Simulation summary

Ta3 cluster adsorbed on monolayer MoS2 (lowest form found, unreacted with the surface) was studied in rev-vdW-DF2 (remark: the same calculation in r2SCAN+rVV10 missed its lab check; a much lower form may have been missed; rests on an intact structure that is metastable against reacting with the surface), where its energy to detach one atom as an isolated adatom equals 4.41 eV.

Within r2SCAN+rVV10, In_4 cluster on α-cristobalite SiO2(101) functionalized with F at 4.9 per nm² (lowest form found, unreacted with the surface) (remark: this method missed its lab check; rests on an intact structure that is metastable against reacting with the surface) is found to have an energy to detach one atom as an isolated adatom of 1.75 eV.

Within r2SCAN+rVV10, a 5-atom Au cluster on bare TiN(111), ending in Ti (lowest form found, unreacted with the surface) (remark: this method missed its lab check; the program warned about an electronic state; the slab's magnetism may be an artefact) is found to have an energy to detach one atom as an isolated adatom of 0.10 eV.

Within RPBE, Al5 cluster on Ru(0001) (lowest form found, unreacted with the surface) (remark: the same calculation in r2SCAN+rVV10 missed its lab check; a larger cell may hold a lower, longer shape) is found to have an energy to detach one atom as an isolated adatom of 0.38 eV.